Q: What does r2SCAN+U shifted to the HSE06 gap give for Y2CrSbO7 (space group Imma)?
A: The refractive index in the long-wavelength limit is 1.98, the high-frequency relative permittivity is 3.92, the index of refraction n for 589 nm light is 2.02, the Δn (long-wavelength limit) is 0.042, the birefringence value (Δn) at λ = 589 nm is 0.047 and the Abbe's number is 40.

Task: estimate the r2SCAN result for HoNiGe2 (space group Cmcm, no. 63).
Answer: volume per atom 17.3 Å^3/atom

Task: estimate the r2SCAN result for HfZrCo2 (space group Fm-3m).
Answer: saturation magnetization 0.35 T and spin polarization ratio at the Fermi level 56 %

Q: What does r2SCAN give for Sc4AuSiN (space group Cmcm, no. 63)?
A: The plasma frequency ωp is 1.29 eV, the vF,rms is 1.64 ×10⁵ m/s, the ρ0 × λ is 55.7 ×10⁻¹⁶ Ω m², the minimum unscreened plasma frequency is 1.28 eV, the plasma frequency along the direction where it is highest is 1.29 eV and the ρλ product along the best axis is 53.0 ×10⁻¹⁶ Ω m².

Task: estimate the r2SCAN result for Sc5Rh6In (space group Immm, no. 71).
Answer: Sc 3d orbital occupancy per atom 1.8, mean energy of the filled scandium 3d states measured from the Fermi level -2.74 eV, Rh 4d orbital occupancy per atom 8.4, mean energy of the filled rhodium 4d states measured from the Fermi level -2.86 eV, In 5s orbital occupancy per atom 1.1 and mean energy of the filled indium 5s states measured from the Fermi level -6.76 eV

Q: What does r2SCAN give for K2MgPt2O6 (space group C2/m, no. 12)?
A: The average Bader volume of K is 18.0 Å^3, the average Bader volume of Mg is 4.7 Å^3, the average Bader volume of Pt is 13.2 Å^3 and the average Bader volume of O is 13.5 Å^3.

Task: estimate the r2SCAN result for Cu3Ti8S16 (space group C2/m, no. 12).
Answer: average Bader volume of Cu 11.0 Å^3, average Bader volume of Ti 8.9 Å^3 and average Bader volume of S 23.0 Å^3

Task: estimate the r2SCAN result for NiAu3As8 (space group R-3, no. 148).
Answer: stiffness matrix element C15 1.1 GPa